Computed values

At the detailed balance with unit sticking on RPBE//rev-vdW-DF2 level, adsorbed TiBr₄ on Si–Ti-terminated C54-TiSi₂(131) (lattice constants ordered a < b < c) (remark: the same calculation in rev-vdW-DF2 missed its lab check on binding energies; some starts fell apart, so it may be short-lived) shows a log10(k_des/s⁻¹) at 200 °C of 0.0, a log10(k_des/s⁻¹) at 300 °C of 3.0 and a log10(k_des/s⁻¹) at 400 °C of 5.0.

At the detailed balance with unit sticking on rev-vdW-DF2 level, iPr-dad adsorbed on Co/Si-terminated CoSi2(110) (iPr-dad: 1,4-diisopropyl-1,4-diazabutadiene) (remark: this method missed its lab check on binding energies) shows a log10(k_des/s⁻¹) at 200 °C of -7.6, a log10(k_des/s⁻¹) at 300 °C of -2.7 and a log10(k_des/s⁻¹) at 400 °C of 0.6.

At the detailed balance with unit sticking on rev-vdW-DF2 level, Al(Me-amd)(CH3)2 adsorbed on Cu(111) (Me-amd: N,N'-dimethylacetamidinate) (remark: this method missed its lab check on binding energies) shows a log10(k_des/s⁻¹) at 200 °C of 11.0, a log10(k_des/s⁻¹) at 300 °C of 12.6 and a log10(k_des/s⁻¹) at 400 °C of 13.7.

According to detailed balance with unit sticking on rev-vdW-DF2, Si3H8 adsorbed on Si-terminated ZrSi2(021) (axes c < a < b) (remark: this method missed its lab check on binding energies; a pose with a barely broken bond is lower; some starts fell apart, so it may be short-lived) has a log10(k_des/s⁻¹) at 200 °C of 9.8, a log10(k_des/s⁻¹) at 300 °C of 11.1 and a log10(k_des/s⁻¹) at 400 °C of 12.0.

At the detailed balance with unit sticking on rev-vdW-DF2 level, Al(C₂H₅)Cl₂ on the Al/Co-terminated (110) surface of CoAl (remark: this method missed its lab check on binding energies; some starts fell apart, so it may be short-lived) shows a log10(k_des/s⁻¹) at 200 °C of -1.8, a log10(k_des/s⁻¹) at 300 °C of 1.5 and a log10(k_des/s⁻¹) at 400 °C of 3.7.

According to detailed balance with unit sticking on optB88-vdW//rev-vdW-DF2, N(CH₃)₃ adsorbate on Al-terminated γ-TiAl (110) (remark: the same calculation in rev-vdW-DF2 missed its lab check on binding energies) has a log10(k_des/s⁻¹) at 200 °C of 5.8, a log10(k_des/s⁻¹) at 300 °C of 7.6 and a log10(k_des/s⁻¹) at 400 °C of 8.9.

According to detailed balance with unit sticking on r²SCAN+rVV10//rev-vdW-DF2, the cyclic adsorbate cyclo[CH(CH₃)CH₂CH₂CH₂CH₂] on a Rh(111) slab (remark: the same calculation in rev-vdW-DF2 missed its lab check on binding energies; the slab's lower magnetic state isn't used) has a log10(k_des/s⁻¹) at 200 °C of 6.1, a log10(k_des/s⁻¹) at 300 °C of 7.9 and a log10(k_des/s⁻¹) at 400 °C of 9.2.

At the detailed balance with unit sticking on r²SCAN+rVV10//rev-vdW-DF2 level, Si2Cl6 adsorbed on Si-terminated hexagonal MoSi2(10-11) (remark: the same calculation in rev-vdW-DF2 missed its lab check on binding energies) shows a log10(k_des/s⁻¹) at 200 °C of 11.6, a log10(k_des/s⁻¹) at 300 °C of 12.4 and a log10(k_des/s⁻¹) at 400 °C of 13.0.

According to detailed balance with unit sticking on optB88-vdW//rev-vdW-DF2, HF adsorbed on the Pt(111) surface (remark: the same calculation in rev-vdW-DF2 missed its lab check on binding energies) has a log10(k_des/s⁻¹) at 200 °C of 11.2, a log10(k_des/s⁻¹) at 300 °C of 11.4 and a log10(k_des/s⁻¹) at 400 °C of 11.5.

At the detailed balance with unit sticking on RPBE//rev-vdW-DF2 level, MoF₃ adsorbed on the Mo(110) surface (remark: the same calculation in rev-vdW-DF2 missed its lab check on binding energies; some starts fell apart, so it may be short-lived) shows a log10(k_des/s⁻¹) at 200 °C of -13.5, a log10(k_des/s⁻¹) at 300 °C of -8.0 and a log10(k_des/s⁻¹) at 400 °C of -4.2.

At the detailed balance with unit sticking on r²SCAN+rVV10//rev-vdW-DF2 level, Ru(cymene)(tmm) adsorbed on Ru(0001) (cymene: p-cymene, tmm: trimethylenemethane) (remark: the same calculation in rev-vdW-DF2 missed its lab check on binding energies) shows a log10(k_des/s⁻¹) at 200 °C of -6.3, a log10(k_des/s⁻¹) at 300 °C of -2.0 and a log10(k_des/s⁻¹) at 400 °C of 1.0.

According to detailed balance with unit sticking on optB88-vdW//rev-vdW-DF2, CH₄ on the Co/Si-terminated (100) surface of CoSi (remark: the same calculation in rev-vdW-DF2 missed its lab check on binding energies) has a log10(k_des/s⁻¹) at 200 °C of 11.3, a log10(k_des/s⁻¹) at 300 °C of 11.6 and a log10(k_des/s⁻¹) at 400 °C of 11.8.

At the detailed balance with unit sticking on optB88-vdW//rev-vdW-DF2 level, CH₂CHCCH adsorbate on Al₃Ta(110), Al-terminated (remark: the same calculation in rev-vdW-DF2 missed its lab check on binding energies) shows a log10(k_des/s⁻¹) at 200 °C of -2.9, a log10(k_des/s⁻¹) at 300 °C of 0.9 and a log10(k_des/s⁻¹) at 400 °C of 3.7.

According to detailed balance with unit sticking on rev-vdW-DF2, WOI adsorbed on Si-terminated tetragonal WSi2(112) (remark: this method missed its lab check on binding energies) has a log10(k_des/s⁻¹) at 200 °C of -47.1, a log10(k_des/s⁻¹) at 300 °C of -35.6 and a log10(k_des/s⁻¹) at 400 °C of -27.5.

At the detailed balance with unit sticking on r²SCAN+rVV10//rev-vdW-DF2 level, HBr on the Al/Sc-terminated (111) surface of Al₃Sc (remark: the same calculation in rev-vdW-DF2 missed its lab check on binding energies; some starts fell apart, so it may be short-lived) shows a log10(k_des/s⁻¹) at 200 °C of 10.1, a log10(k_des/s⁻¹) at 300 °C of 10.8 and a log10(k_des/s⁻¹) at 400 °C of 11.2.

At the detailed balance with unit sticking on r²SCAN+rVV10//rev-vdW-DF2 level, CH3NH2 adsorbed on Ni(111) (remark: the same calculation in rev-vdW-DF2 missed its lab check on binding energies) shows a log10(k_des/s⁻¹) at 200 °C of 4.3, a log10(k_des/s⁻¹) at 300 °C of 6.4 and a log10(k_des/s⁻¹) at 400 °C of 7.8.